## MnAl [P4/nmm]
r²SCAN results
reflectance (450 nm): 48 %
reflectance (550 nm): 52 %
reflectance (633 nm): 58 %
reflectance (650 nm): 59 %